First-principles data

formula & space group & system & functional & remark & result \\
\hline
rhombohedral Ti6Co7(10-11) & #166 & thickness t = 4.0 Å & DFT (r2SCAN) & doubtful & mean distance to the nearest neighbour 2.413 Å; distance between the film's outermost nuclei 3.565 Å; shortest distance between two atoms 2.359 Å \\
cubic MgLaCuZn(110) & #216 & thickness t = 12.2 Å & DFT (r2SCAN) & - & mean distance to the nearest neighbour 2.844 Å; distance between the film's outermost nuclei 10.36 Å; shortest distance between two atoms 2.748 Å \\
monoclinic OsBiSe(010) & #14 & thickness t = 16.0 Å & DFT (r2SCAN) & - & mean distance to the nearest neighbour 2.522 Å; distance between the film's outermost nuclei 14.89 Å; shortest distance between two atoms 2.352 Å \\
monoclinic Ti8AlSb2(110) & #12 & thickness t = 11.8 Å & DFT (PBEsol) & - & mean distance to the nearest neighbour 2.693 Å; distance between the film's outermost nuclei 10.82 Å; shortest distance between two atoms 2.537 Å \\
tetragonal Zr5NiZn4(110) & #123 & thickness t = 9.2 Å & DFT (r2SCAN) & - & mean distance to the nearest neighbour 2.744 Å; distance between the film's outermost nuclei 7.237 Å; shortest distance between two atoms 2.486 Å \\
orthorhombic Pd6AuIn5(001) & #71 & thickness t = 20.5 Å & DFT (r2SCAN) & - & mean distance to the nearest neighbour 2.773 Å; distance between the film's outermost nuclei 18.83 Å; shortest distance between two atoms 2.711 Å \\
rhombohedral Ca4Se3(11-20) & #166 & thickness t = 10.3 Å & DFT (r2SCAN) & - & mean distance to the nearest neighbour 2.880 Å; distance between the film's outermost nuclei 8.437 Å; shortest distance between two atoms 2.831 Å \\
clinopyroxene SrCoGe2O6(001) & - & thickness t = 10.5 Å & hybrid DFT (HSE06) & - & mean distance to the nearest neighbour 1.838 Å; distance between the film's outermost nuclei 9.352 Å; shortest distance between two atoms 1.716 Å \\
FeRh2Al3 & P4/mmm & (101) surface, 8.3 Å film & DFT (PBEsol) & - & mean distance to the nearest neighbour 2.459 Å; distance between the film's outermost nuclei 7.199 Å; shortest distance between two atoms 2.386 Å \\
V5MoFe4 & P4/mmm & (110) surface, 4.1 Å film & DFT (r2SCAN) & doubtful & mean distance to the nearest neighbour 2.427 Å; distance between the film's outermost nuclei 2.144 Å; shortest distance between two atoms 2.406 Å \\
Ag5Sn & Cmmm & (100) surface, 6.3 Å film & DFT (r2SCAN) & - & mean distance to the nearest neighbour 2.871 Å; distance between the film's outermost nuclei 4.459 Å; shortest distance between two atoms 2.820 Å \\
rhombohedral Sc4Pd2Al(0001) & #166 & thickness t = 14.7 Å & DFT (r2SCAN) & - & mean distance to the nearest neighbour 2.786 Å; distance between the film's outermost nuclei 13.12 Å; shortest distance between two atoms 2.760 Å \\
monoclinic Ag2Zn3Ga2(100) & #12 & thickness t = 17.3 Å & DFT (r2SCAN) & - & mean distance to the nearest neighbour 2.673 Å; distance between the film's outermost nuclei 15.91 Å; shortest distance between two atoms 2.550 Å \\
cubic ScZrRuIr(110) & #216 & thickness t = 4.5 Å & DFT (r2SCAN) & - & mean distance to the nearest neighbour 2.636 Å; distance between the film's outermost nuclei 2.454 Å; shortest distance between two atoms 2.603 Å \\
monoclinic CdSnZn2Te4(100) & #12 & thickness t = 6.8 Å & DFT (r2SCAN) & - & mean distance to the nearest neighbour 2.677 Å; distance between the film's outermost nuclei 4.574 Å; shortest distance between two atoms 2.543 Å \\
tetragonal LaPdZnGe2(100) & #119 & thickness t = 8.4 Å & DFT (r2SCAN) & - & mean distance to the nearest neighbour 2.627 Å; distance between the film's outermost nuclei 6.880 Å; shortest distance between two atoms 2.451 Å \\
CsAgCl2 & - & (001) film, about 11 Å thick, with Cu for the outermost Ag & DFT (PBEsol) & - & mean distance to the nearest neighbour 2.637 Å; height between the outermost atoms 8.198 Å; distance from a replaced site to the nearest atom of the rest of the film 2.236 Å \\
hexagonal Au7Cu2(10-10) & #189 & thickness t = 13.3 Å & DFT (r2SCAN) & - & mean distance to the nearest neighbour 2.672 Å; distance between the film's outermost nuclei 11.53 Å; shortest distance between two atoms 2.595 Å \\
tetragonal AgCuIn2Se4(100) & #121 & thickness t = 5.9 Å & DFT (r2SCAN) & - & mean distance to the nearest neighbour 2.421 Å; distance between the film's outermost nuclei 6.552 Å; shortest distance between two atoms 2.348 Å \\
orthorhombic Cu5Ge(100) & #65 & thickness t = 5.5 Å & DFT (r2SCAN) & - & mean distance to the nearest neighbour 2.494 Å; distance between the film's outermost nuclei 3.928 Å; shortest distance between two atoms 2.477 Å \\
rhombohedral Ti2V2W3(10-11) & #166 & thickness t = 7.5 Å & DFT (r2SCAN) & - & mean distance to the nearest neighbour 2.605 Å; distance between the film's outermost nuclei 6.764 Å; shortest distance between two atoms 2.576 Å \\
trigonal MgHgZn2Te4(11-20) & #156 & thickness t = 11.0 Å & hybrid DFT (HSE06) & - & mean distance to the nearest neighbour 2.668 Å; distance between the film's outermost nuclei 9.598 Å; shortest distance between two atoms 2.580 Å \\
CoNiCu & P4/nmm & (100) surface, 4.9 Å film & DFT (PBEsol) & - & mean distance to the nearest neighbour 2.381 Å; distance between the film's outermost nuclei 3.604 Å; shortest distance between two atoms 2.340 Å \\
SrFeCoSi2 & I-4m2 & (100) surface, 7.9 Å film & DFT (PBEsol) & - & mean distance to the nearest neighbour 2.370 Å; distance between the film's outermost nuclei 6.270 Å; shortest distance between two atoms 2.164 Å \\